Calculated properties

Q: What does HISS give for Hf5Co4Ge (No. 123)?
A: The calculated band gap is 0.00 eV.